Simulation summary

| formula | functional | remark | Allen-Feldman thermal conductivity at 300 K [W/(m K)] | thermal diffusivity at 300 K [mm²/s] |
|---|---|---|---|---|
| amorphous gallium-germanium-tellurium (22 at.% Ga, 25 at.% Ge and 53 at.% Te) | r²SCAN+rVV10 | a learned potential made the glass; this method failed its lab check; its conductivities tend to be low | 0.164 | 0.128 |
| amorphous silver-antimony-tellurium-selenium (23 at.% Ag, 23 at.% Sb, 27 at.% Te and 27 at.% Se) | r²SCAN+rVV10 | a learned potential made the glass; this method failed its lab check; its conductivities tend to be low | 0.175 | 0.125 |
| amorphous Si65N35 at 2.403 g/cm³ | r²SCAN+rVV10 | a learned potential made the glass; this method failed its lab check; its conductivities tend to be low | 0.851 | 0.489 |
| a-Hf-Al-O (cation ratio Hf:Al = 52:48) | r²SCAN+rVV10 | a learned potential made the glass; this method failed its lab check; its conductivities tend to be low | 0.906 | 0.355 |